Compound  Symmetry  Case  Method  Remark  Formation energy E_f [eV]
PdNi3Se6  R3  neutral Pd-on-Ni antisite (site 3 of 3), 30-atom cell, from the pure elements  MACE-MPA-0 (machine-learned potential)  -  0.03
IrLiK₃O₄  C2/c, No. 15  neutral Li-site vacancy (V_Li), relative to the pure elements, supercell of 36 atoms  PET-OMat-S+D3(BJ) (machine-learned potential)  -  3.08
ordered YSc₂.₅In₀.₅N₄  P4/mmm, No. 123  neutral Sc-site vacancy (V_Sc) (site 1 of 2), relative to the pure elements, supercell of 32 atoms  LDA  doubtful: it includes the strain energy of another functional's geometry  9.25
MoZrSi₄C₆  Pmm2, No. 25  neutral Si-site vacancy (V_Si) (site 2 of 4), relative to the pure elements, supercell of 48 atoms  r2SCAN  -  5.48
Ba2CuO2F2  I4/mmm  neutral Ba-on-Cu antisite, 35-atom cell, from the pure elements  HSE06  doubtful: it includes the strain energy of another functional's geometry  -0.25
CsSrF₃ (cesium strontium fluoride)  R3̄c, No. 167  neutral Li in an interstitial position (Liᵢ), relative to the pure elements, supercell of 30 atoms  LDA  doubtful: it includes the strain energy of another functional's geometry  0.92
VRb₂Cl₅Br  I4mm, No. 107  neutral Br-site vacancy (v_Br), relative to the pure elements, supercell of 36 atoms  PBEsol  -  0.83
La₈Sb₅Te  I4̄, No. 82  neutral La-site vacancy (V_La) (site 1 of 2), relative to the pure elements, supercell of 28 atoms  LDA  doubtful: it includes the strain energy of another functional's geometry  1.99
cubic barium disilicide  -  neutral K in an interstitial position (Kᵢ), 24-atom supercell, Si-rich conditions  SG4  -  4.57
FrSbO3  P-1  neutral Sb vacancy, 30-atom cell, from the pure elements  HSE06  -  13.21
ordered In₀.₅Ga₀.₅S₀.₇₅Te₀.₂₅  Pm, No. 6  neutral In interstitial (Inᵢ), relative to the pure elements, supercell of 32 atoms  LDA  doubtful: it relaxed to a cell whose proportions differ from the given one's by over 8%  1.70
Ga3AlN2Sb2  P1  neutral Sb-on-Ga antisite (site 6 of 6), 32-atom cell, from the pure elements  SCAN+rVV10  doubtful: it includes the strain energy of another functional's geometry  1.89
AlIrLa  Pnma, No. 62  neutral antisite Al on the La sublattice (Al_La), relative to the pure elements, supercell of 24 atoms  rev-vdW-DF2  doubtful: it includes the strain energy of another functional's geometry  1.04
WMo3Se2Te6  Cm  neutral Se-on-Te antisite (site 4 of 6), 24-atom cell, from the pure elements  SevenNet-l3i5 (machine-learned potential)  doubtful: it includes the strain energy of another functional's geometry  -0.58
Ti₃HfN  Pmn2₁, No. 31  neutral Ti-site vacancy (V_Ti) (13-fold site), relative to the pure elements, supercell of 30 atoms  HSE06  doubtful: it includes the strain energy of another functional's geometry  3.27
AlIn₆Sb₇  Imm2, No. 44  neutral In-site vacancy (V_In) (site 3 of 3), relative to the pure elements, supercell of 28 atoms  PBEsol  -  2.21